Formula & Space group & System & Functional & Maximum PF/τ at 300 K [×10¹⁰ W/(m K² s)] & Maximum PF/τ at 600 K [×10¹⁰ W/(m K² s)] & Maximum PF/τ at 900 K [×10¹⁰ W/(m K² s)] \\
\hline
tetragonal ordered Hg0.5Zn0.5Te & I-42d & holes & HSE06 + spin-orbit coupling & 5.2 & 15 & 27 \\